First-principles data

| formula | space group | case | theory | calculated smallest valence-to-conduction band gap at the same k-point [eV] | experiment |
|---|---|---|---|---|---|
| CuGaS2(11-20) surface | P3m1, trigonal | 7.5 Å film | DFT-PBEsol | 1.055 | bulk CuGaS2 (I-42d): band gap 2.43 eV |